Calculated properties

PET-OMat-S (machine-learned potential) predicts that FeNi12Ag3 in P4/mmm has a softest optical mode frequency at q = 0 (negative if unstable) of 70.18 1/cm.
SevenNet-l3i5 (machine-learned potential) gives ErLa2O4Cl in P4/mmm (remark: not the ground state) a softest optical mode frequency at q = 0 (negative if unstable) of -35.85 1/cm.
MACE-MPA-0 (machine-learned potential) predicts that Pb2AlGaSn2H2 in P3m1 has a softest optical mode frequency at q = 0 (negative if unstable) of -37.96 1/cm.
PET-MAD-S 1.6 (machine-learned potential) gives Pb4GeS5 in I4 a softest optical mode frequency at q = 0 (negative if unstable) of -68.25 1/cm.
rVV10 predicts that Nb3VSe8 in P-6m2 has a softest optical mode frequency at q = 0 (negative if unstable) of 16.76 1/cm.
DFT (r2SCAN) gives Ti3GaN in Cmcm a softest optical mode frequency at q = 0 (negative if unstable) of 140.4 1/cm.
HSE12s predicts that Ag3VSSe3 in R3m has a softest optical mode frequency at q = 0 (negative if unstable) of 33.26 1/cm.
PET-OMat-S (machine-learned potential) predicts that TaZrW2C3 in R3m has a softest optical mode frequency at q = 0 (negative if unstable) of 52.35 1/cm.
rigid-ion Morse (force field) predicts that tetragonal CaTiO3 in I4/mcm has a softest optical mode frequency at q = 0 (negative if unstable) of -94.69 1/cm.
SevenNet-0 (machine-learned potential) gives ScNi2Sb in Fm-3m a softest optical mode frequency at q = 0 (negative if unstable) of 82.28 1/cm.
rigid-ion Morse (force field) predicts that SrCaSn2O6 in P4/mmm has a softest optical mode frequency at q = 0 (negative if unstable) of -156.7 1/cm.
MACE-MPA-0 (machine-learned potential) gives NbWPt6 in P4/mmm a softest optical mode frequency at q = 0 (negative if unstable) of 75.16 1/cm.
DFT (r2SCAN) gives Sc2CoAl in P4/mmm a softest optical mode frequency at q = 0 (negative if unstable) of 154.6 1/cm.
PET-MAD-S 1.6 (machine-learned potential) gives Ti3ZnIn2 in P4/mmm a softest optical mode frequency at q = 0 (negative if unstable) of 74.12 1/cm.
DFT (PBEsol) gives Ba6Pt5O15 in R32 a softest optical mode frequency at q = 0 (negative if unstable) of -258.3 1/cm.
HISS predicts that Ca7Sb3O2 in I4/mmm has a softest optical mode frequency at q = 0 (negative if unstable) of 61.16 1/cm.